Simulation summary

Ge4SSe3 (space group Pm), -1% uniaxial strain along [010] by r²SCAN+rVV10 -> calculated smallest direct gap 1.060 eV
PtLiRbF6 (space group #149) by DFT-HSE06 -> calculated smallest direct gap 5.053 eV
BiAsTe3 (space group #11) by DFT-HSE06 -> calculated smallest direct gap 1.175 eV
RhSbS (space group #31), [100] axis strained uniaxially by +0.75% by DFT-r2SCAN (remark: doubtful: the gap is so narrow that the bands may be crossed or inverted) -> calculated smallest direct gap 1.049 eV
TiZr3O8 (space group #215), P = 5 GPa by DFT (LDA) -> calculated smallest direct gap 3.472 eV
TlScF6 (space group #148), same cell size and shape as InTlF6 by DFT-HSE06 -> calculated smallest direct gap 6.252 eV
Rb3TaS4 (space group I-43m), on the lattice of Rb3TaSe4 by HSE03 -> calculated smallest direct gap 3.352 eV
Y2Sr2O2S3 (space group #12), same cell size and shape as Sr2Bi2O2S3 by DFT (LDA) -> calculated smallest direct gap 2.200 eV
ScGa2BN4 (space group R3m), on the lattice of ScAl2BN4 by CAM-B3LYP -> calculated smallest direct gap 7.297 eV
CaRbH3 (space group #221), (001) in-plane biaxial strain of +0.8% by evGW@r²SCAN -> calculated smallest direct gap 7.397 eV
HgMoF6 (space group R-3m) by DFT (LDA) -> calculated smallest direct gap 0.608 eV
C3H6N8 (space group P-1), at 1.5 GPa by r²SCAN+D3(BJ) -> calculated smallest direct gap 4.334 eV
In3Sc4N7 (space group #139) by DFT-PBEsol -> calculated smallest direct gap 0.489 eV
ZrLiCsF6 (space group #149) by SG4 -> calculated smallest direct gap 7.065 eV
ScB3N4 (space group #215) by r²SCAN+SOC -> calculated smallest direct gap 3.975 eV
C40 CrSi2 (space group #180) by MVS -> calculated smallest direct gap 0.518 eV; vs expt.: smallest direct gap = 0.67 eV (optical absorption)